Calculated properties

r2SCAN predicts that one S atom captured by the Ta monovacancy in tantalum(III) nitride (space group P-62m, No. 189) (the lowest of the inequivalent Ta sites, S next to 1 Ta and 3 N) has a S LVM energy (lowest of 3 modes, fixed host) of 21 meV, a second-lowest of the three local vibrational mode energies of S (host atoms fixed) of 21 meV and a vibrational quantum hν of S in a rigid host (stiffest of three modes) of 48 meV.